| compound | space group | functional | remark | incompressibility [GPa] |
|---|---|---|---|---|
| CaClNSr | P$\bar{6}$m2, hexagonal | PET-MAD-S 1.6 (machine-learned potential) | - | 55 |
| GaPd$_{2}$SrZn | I$\bar{4}$m2, tetragonal | PBEsol | - | 84 |
| BaCu$_{2}$ | P6/mmm, hexagonal | r²SCAN | - | 43 |
| CoNiIr4 | P4/mmm | MACE-MPA-0 (machine-learned potential) | - | 305 |
| ordered YIn$_{0.5}$Al$_{0.5}$S$_{3}$ | R3, rhombohedral | PBEsol | - | 75 |
| Fe$_{2}$OS$_{3}$Zn$_{2}$ | C222, orthorhombic | PBEsol | - | 68 |
| AlLaN$_{4}$Sc$_{2}$ | Pmmm, orthorhombic | SevenNet-0 (machine-learned potential) | doubtful: the cell is unstable against strain in DFT | 198 |
| stannite Cu$_{2}$GeHgTe$_{4}$ | - | PET-OMAD-S (machine-learned potential) | - | 51 |
| Ru$_{4}$Ti | I4/m, tetragonal | PBEsol | - | 277 |
| Ag$_{2}$LuY$_{3}$ | P4/mmm, tetragonal | MACE-MPA-0 (machine-learned potential) | - | 45 |
| Mg2Rh6C | Fm-3m | PET-MAD-S 1.6 (machine-learned potential) | - | 201 |
| S$_{4}$Sc$_{3}$ | I4/mmm, tetragonal | HSE06 | - | 89 |